| formula | symmetry | system | method | remark | overall reaction energy per atom removed [eV] |
|---|---|---|---|---|---|
| elemental Mo in bulk form | Im-3m | etch reaction Mo(s) + CO(g) → Mo(CO)(g) | rev-vdW-DF2//r2SCAN+rVV10 | only r2SCAN+rVV10 has a lab check's verdict | 5.62 |
| ZnF₂(110) | - | reaction Zn* + 2 F* + 2 Al(CH3)3(g) → Zn vacancy + Zn(CH3)2(g) + 2 AlF(CH3)2(g) at a top Zn atom (originally bonded to 5 F), simulation cell with a 1.65 nm² cross-section parallel to the surface | HSE06-D3(BJ)//r2SCAN+rVV10 | r2SCAN+rVV10 missed its lab check on which materials etch | 1.13 |
| α-AlF₃(01-12), 5c site | - | reaction Al* + 3 F* + 2 H(Me2amd)(g) → Al vacancy + AlF(Me2amd)2(g) + 2 HF(g) (Me2amd = N,N'-dimethylacetamidinate) at a top Al atom (originally bonded to 5 F), simulation cell with a 1.92 nm² cross-section parallel to the surface | r2SCAN+rVV10 | this method missed its lab check on which materials etch | 5.89 |
| HfF4(100) | - | reaction Hf* + 4 F* + SiH4(g) → Hf vacancy + HfHF3(g) + SiH3F(g) at a top Hf atom (originally bonded to 6 F), 1.52 nm² cell | rev-vdW-DF2//r2SCAN+rVV10 | r2SCAN+rVV10 missed its lab check on which materials etch | 3.67 |
| anatase TiO₂(101) covered with 10.3 F per nm² | - | reaction Ti* + 4 F* + 2 Sn(acac)2(g) → Ti vacancy + TiF2(acac)2(g) + 2 SnF(acac)(g) at a top Ti atom (originally bonded to 4 O and 2 F), simulation cell with a 1.16 nm² cross-section parallel to the surface | r2SCAN+rVV10 | this method missed its lab check on which materials etch | 3.05 |
| ScF₃(100), fivefold site | - | reaction Sc* + 3 F* + 2 Al(CH3)3(g) → Sc vacancy + ScF(CH3)2(g) + 2 AlF(CH3)2(g) at a top Sc atom (originally bonded to 5 F), simulation cell with a 1.62 nm² cross-section parallel to the surface | ωB97M-V//r2SCAN+rVV10 | r2SCAN+rVV10 missed its lab check on which materials etch; the vacancy's form may be peculiar to r2SCAN+rVV10 | 6.44 |
| LiF (bulk) | Fm-3m | etch reaction LiF(s) + 2 PMe3(g) → LiF(PMe3)2(g) | rev-vdW-DF2//r2SCAN+rVV10 | only r2SCAN+rVV10 has a lab check's verdict | 1.47 |
| F-covered amorphous HfO₂ (6.7 F atoms/nm²) | - | reaction Hf* + 4 F* + 2 C2H6(g) → Hf vacancy + HfF2(C2H5)2(g) + 2 HF(g) at a top Hf atom (originally bonded to 5 F and 1 O), simulation cell with a 1.19 nm² cross-section parallel to the surface | r2SCAN+rVV10 | this method missed its lab check on which materials etch; one patch of a glass that a learned potential made; the surface is metastable, as it has a lower form | 9.17 |
| clean a-Al₂O₃ | - | reaction Al* + 3 HCl(g) + 2 CO(g) → Al vacancy holding 3 H + AlCl3(CO)2(g) at a top Al atom (originally bonded to 3 O), simulation cell with a 1.11 nm² cross-section parallel to the surface | RPBE//r2SCAN+rVV10 | not checked against measurements; one patch of a glass that a learned potential made | -2.31 |
| amorphous HfOF₂ model | - | reaction Hf* + 4 F* + HBr(g) → Hf vacancy + HfF3Br(g) + HF(g) at a top Hf atom (originally bonded to 6 F), simulation cell with a 1.39 nm² cross-section parallel to the surface | r2SCAN+rVV10 | this method missed its lab check on which materials etch; one site of one small amorphous model | 3.13 |
| bulk In2O3 | Ia-3 | etch reaction 1/2 In2O3(s) + 3 HCl(g) + 2 pyridine(g) → InCl3(py)2(g) + 1.5 H2O(g) (py = pyridine) | HSE06-D3(BJ)//r2SCAN+rVV10 | only r2SCAN+rVV10 has a lab check's verdict | -2.58 |
| LaF₃ (bulk) | P-3c1 | etch reaction LaF3(s) + 2 C2H6(g) → LaF(C2H5)2(g) + 2 HF(g) | r2SCAN+rVV10 | - | 10.14 |
| InF₃(01-12) | - | reaction In* + 3 F* + 2 SiI4(g) → In vacancy + InFI2(g) + 2 SiFI3(g) at a top In atom (originally bonded to 6 F), simulation cell with a 1.17 nm² cross-section parallel to the surface | HSE06-D3(BJ)//r2SCAN+rVV10 | r2SCAN+rVV10 missed its lab check on which materials etch | 1.88 |
| CoCl₂ (bulk) | R-3m | etch reaction CoCl2(s) + Hacac(g) → CoCl(acac)(g) + HCl(g) | rev-vdW-DF2//r2SCAN+rVV10 | only r2SCAN+rVV10 has a lab check's verdict | 1.58 |
| CaF₂(111) | - | reaction Ca* + 2 F* + 2 Hacac(g) → Ca vacancy + Ca(acac)2(g) + 2 HF(g) at a top Ca atom (originally bonded to 7 F), simulation cell with a 1.52 nm² cross-section parallel to the surface | ωB97M-V//r2SCAN+rVV10 | r2SCAN+rVV10 missed its lab check on which materials etch | 5.33 |
| NiCl2(10-14) | - | reaction Ni* + 2 Cl* + NMe3(g) → Ni vacancy + NiCl2(NMe3)(g) at a top Ni atom (originally bonded to 5 Cl), 1.44 nm² cell | ωB97M-V//r2SCAN+rVV10 | not checked against measurements | 2.01 |
| GaF₃ (bulk) | R-3c | etch reaction GaF3(s) + 2 H(Me2amd)(g) → GaF(Me2amd)2(g) + 2 HF(g) (Me2amd = N,N'-dimethylacetamidinate) | RPBE//r2SCAN+rVV10 | only r2SCAN+rVV10 has a lab check's verdict | 1.11 |
| bulk YF3 | Pnma | etch reaction YF3(s) + TMEDA(g) → YF3(TMEDA)(g) (TMEDA = tetramethylethylenediamine) | ωB97M-V//r2SCAN+rVV10 | only r2SCAN+rVV10 has a lab check's verdict | 2.50 |
| amorphous ZrF4 | - | reaction Zr* + 4 F* + Hhfac(g) → Zr vacancy + ZrF3(hfac)(g) + HF(g) at a top Zr atom (originally bonded to 6 F), 1.39 nm² cell | HSE06-D3(BJ)//r2SCAN+rVV10 | r2SCAN+rVV10 missed its lab check on which materials etch; one site of one small amorphous model | 2.66 |
| ZnCl₂ (bulk) | Pna21 | etch reaction ZnCl2(s) + 2 PMe3(g) → ZnCl2(PMe3)2(g) | HSE06-D3(BJ)//r2SCAN+rVV10 | only r2SCAN+rVV10 has a lab check's verdict | -0.57 |
| HfF₄(100) | - | reaction Hf* + 4 F* + 2 HBr(g) → Hf vacancy + HfF2Br2(g) + 2 HF(g) at a top Hf atom (originally bonded to 6 F), simulation cell with a 1.52 nm² cross-section parallel to the surface | ωB97M-V//r2SCAN+rVV10 | r2SCAN+rVV10 missed its lab check on which materials etch | 4.05 |
| fluorinated wurtzite ZnO(10-10), with 11.9 F per nm² | - | reaction Zn* + 2 F* + 2 H(Me2amd)(g) → Zn vacancy + Zn(Me2amd)2(g) + 2 HF(g) (Me2amd = N,N'-dimethylacetamidinate) at a top Zn atom (originally bonded to 4 F and 1 O), 1.34 nm² cell | ωB97M-V//r2SCAN+rVV10 | r2SCAN+rVV10 missed its lab check on which materials etch; the surface is metastable, as it has a lower form | 2.65 |
| bixbyite-structure Y₂O₃(111) fluorinated to 3.1 F per nm² | - | reaction Y* + 3 F* + 2 SiCl4(g) → Y vacancy + YFCl2(g) + 2 SiFCl3(g) at a top Y atom (originally bonded to 3 O and 3 F), simulation cell with a 1.94 nm² cross-section parallel to the surface | RPBE//r2SCAN+rVV10 | r2SCAN+rVV10 missed its lab check on which materials etch | 5.31 |
| CuCl₂ (bulk) | C2/m | etch reaction CuCl2(s) + PMe3(g) → CuCl2(PMe3)(g) | RPBE//r2SCAN+rVV10 | only r2SCAN+rVV10 has a lab check's verdict | -0.82 |
| MgCl₂ (bulk) | R-3m | etch reaction MgCl2(s) + NH3(g) → MgCl(NH2)(g) + HCl(g) | r2SCAN+rVV10 | - | 4.22 |
| fluorinated β-Ga2O3(010), with 11.6 F per nm² | - | reaction Ga* + 3 F* + 2 HCOOH(g) → Ga vacancy + GaF(HCOO)2(g) + 2 HF(g) at a top Ga atom (originally bonded to 3 F and 2 O), 1.37 nm² cell | RPBE//r2SCAN+rVV10 | r2SCAN+rVV10 missed its lab check on which materials etch; the surface is metastable, as it has a lower form | 1.99 |
| amorphous AlOF | - | reaction Al* + 3 F* + 2 CO(g) → Al vacancy + AlF3(CO)2(g) at a top Al atom (originally bonded to 4 F and 2 O), in a rebuilt form of the surface, 1.39 nm² cell | HSE06-D3(BJ)//r2SCAN+rVV10 | not checked against measurements; one site of one small amorphous model | 4.21 |
| clean NiO(100) surface | - | reaction Ni* + 2 Hhfac(g) → Ni vacancy holding 2 H + Ni(hfac)2(g) at a top Ni atom (originally bonded to 5 O), simulation cell with a 1.38 nm² cross-section parallel to the surface | HSE06-D3(BJ)//r2SCAN+rVV10 | r2SCAN+rVV10 missed its lab check on which materials etch; a structure isn't fully relaxed; another spin state is close in energy | 0.24 |
| SnF₄(001) | - | reaction Sn* + 4 F* + 3 Sn(acac)2(g) → Sn vacancy + SnF(acac)3(g) + 3 SnF(acac)(g) at a top Sn atom (originally bonded to 6 F), simulation cell with a 1.65 nm² cross-section parallel to the surface | HSE06-D3(BJ)//r2SCAN+rVV10 | r2SCAN+rVV10 missed its lab check on which materials etch | 3.17 |
| ZrO₂(-111) (monoclinic, fluorinated surface, 18.0 F/nm²) | - | reaction Zr* + 4 F* + 2 SiCl4(g) → Zr vacancy + ZrF2Cl2(g) + 2 SiFCl3(g) at a top Zr atom (originally bonded to already come out onto the surface, 6.4 Å from its site, and has 6 F), after surface restructuring, in a cell of 1.33 nm² | r2SCAN+rVV10 | this method missed its lab check on which materials etch; the surface has many rebuilt forms, and lower ones may exist; the surface is metastable, as it has a lower form | 1.84 |